DFT results

Cu$_2$Bi$_2$Al$_2$S$_3$Cl$_8$ (space group #176)
functional: PBE+D3(BJ)
hole conductivity effective mass (directional harmonic mean): 0.462 m0

SnSiO$_4$ (space group #5)
functional: DFT (LDA)
hole conductivity effective mass (directional harmonic mean): 3.865 m0